r2SCAN+DMFT at 600 K, paramagnetic predicts that PbCuF4 (I4/mcm) (double counting: following, bands: r2scan, kelvin: 600) has a paramagnet's largest lasting local moment along one axis by DMFT of 0.93 μB and a largest instantaneous local moment along one axis by DMFT of 0.97 μB.
r²SCAN predicts that FePdAs (Pm) has a density of 8.54 g/cm³, an energy above competing phases of 157 meV/atom, a cohesive energy of 3.96 eV/atom and a states at Fermi level of 0.21 per eV per atom.
r²SCAN gives PaCmFe4 (P-3m1) a shear modulus of 30 GPa and a Young's modulus of 83 GPa.
r2SCAN+rVV10 predicts that Y2O2Te (P6_3/mmc) has a net moment of 0.00 μB/atom.